DFT results

V2Te3 (P2_1/m) was studied in r²SCAN, where its (ρλ)_max (worst transport axis) equals 310 ×10⁻¹⁶ Ω m² and its degree of transport spin polarisation equals 71 %.
Au4Ba7O (C2/m) was studied in r²SCAN, where its mean net atomic charge of Ba from Bader analysis equals 1.15 e, its mean net atomic charge of Au from Bader analysis equals -1.64 e and its mean net atomic charge of O from Bader analysis equals -1.46 e.
Within r²SCAN+rVV10, NpSc3Cs3S8 (R-3m) is found to have a mh (∥ ab) of 8.3 m_e and a mh* (∥ c) of 14 m_e.
Within r²SCAN, ZnRh4La2Ge3 (P-4m2) is found to have a shortest Rh–Ge bond length of 2.47 angstrom, a shortest Rh–Zn bond length of 2.52 angstrom and a shortest La–Rh bond length of 3.23 angstrom.
Within HSE, CdNa3Rb3Br8 (R-3m) is found to have a theoretical minimum direct band gap of 4.58 eV and a theoretical Eg^SOC of 4.49 eV.
Within r²SCAN, Al7Pt4Mg3 (C2/m) is found to have a R(450 nm) of 65 %, a R(550 nm) of 68 %, a R(633 nm) of 70 % and a R(650 nm) of 70 %.
Ba2CuAs2O8 (C2/m) was studied in r²SCAN, where its splitting between the top valence band and the next same-spin band equals 0.51 eV.
Al4GaPt3Ca2 (P-4m2) was studied in r²SCAN, where its average volume per atom equals 18.8 Å³/atom.
Within r²SCAN, Sc3Na3TeS8 (R-3m) is found to have a mh (∥ ab) of 0.76 m_e and a mh* (∥ c) of 6.1 m_e.
Co7Hf4Ge6 (Im-3m) was studied in r²SCAN, where its bulk modulus B0 equals 175 GPa.
Within r²SCAN, Cu4Pd15Mg (P4/mmm) is found to have a real part of the relative permittivity at 633 nm of -13 and an imaginary dielectric function ε2(633 nm) of 18.
Tl2BaPuBr8 (P2/m) was studied in r²SCAN+rVV10, where its net spin moment equals 0.00 Bohr magnetons per atom.
Within r²SCAN, TaK2F7 (Pnma) is found to have a K 3p orbital occupancy per atom of 6.0, a band center ε_3p − E_VBM of occupied K states of -9.08 eV, a Ta 5d orbital occupancy per atom of 2.0, a band center ε_5d − E_VBM of occupied Ta states of -3.27 eV, a F 2p orbital occupancy per atom of 5.6 and a band center ε_2p − E_VBM of occupied F states of -1.58 eV.
AgNbMoO6 (P-31c) was studied in r²SCAN shifted to the HSE06 gap, where its RI (long-wavelength limit) equals 2.59, its high-frequency dielectric constant equals 6.72, its index of refraction n for 589 nm light equals 3.00, its Δn (long-wavelength limit) equals 0.111, its birefringence Δn at 589 nm equals 0.007 and its direct absorption onset at α = 1 μm⁻¹ equals 2.25 eV.
Within r²SCAN, Ag4Au (C2/m) is found to have an unscreened plasma frequency of 8.23 eV, an RMS Fermi velocity of 13.3 ×10⁵ m/s, a ρλ of 9.86 ×10⁻¹⁶ Ω m², a min. plasma freq. of 7.96 eV, a maximum plasma energy ħω_p of 8.46 eV and a resistivity–mean free path product along the best axis of 9.11 ×10⁻¹⁶ Ω m².
Within r²SCAN+rVV10, Sn6PTe3S2 (C2/m) is found to have a bulk modulus B0 of 54 GPa.
Within r²SCAN, TlIO3 (R3m) is found to have a stiffness coefficient c11 of 55.7 GPa, a stiffness coefficient c12 of 24.1 GPa, a stiffness coefficient c13 of 18.2 GPa, a stiffness coefficient c33 of 30.1 GPa, a stiffness coefficient c44 of 16.3 GPa and a stiffness coefficient c14 of 2.3 GPa.
Within r²SCAN, SnAu11Sr (C2/m) is found to have an interband ε2 averaged over 800–2500 nm of 53.
Eu2AlH7 (C2/c) was studied in r²SCAN, where its average volume per atom equals 11.1 Å³/atom.
Within r²SCAN, Cr3Co2N (P4132) is found to have an average volume per atom of 10.9 Å³/atom.
Within HSE, MgTl2Li2F6 (R-3m) is found to have a theoretical minimum direct band gap of 5.59 eV, a theoretical Eg^SOC of 5.38 eV and a theoretical direct gap Eg,dir with spin-orbit coupling included of 5.38 eV.
Within r²SCAN+rVV10, UCs4S4 (I-42m) is found to have a NV (300 K) of 1.2e+21 cm⁻³, a splitting between the top valence band and the next same-spin band of 0.00 eV and a magnitude of the VBM offset between spin channels of 1.06 eV.
Within r²SCAN, SnGa2La (P4/mmm) is found to have a magnitude of e²qQ/h at the Ga site of 25.8 MHz, a frequency of the uppermost Ga NQR line of 13.0 MHz, a zz component of the Sn electric-field-gradient tensor in its principal axis system of 18.5 ×10²¹ V/m² and a quadrupole asymmetry parameter for tin of 0.00.
FeCl2F (Pnna) was studied in HSE, where its max abs(m) in Fe atomic spheres equals 3.97 μB and its max abs(m) in Cl atomic spheres equals 0.21 μB.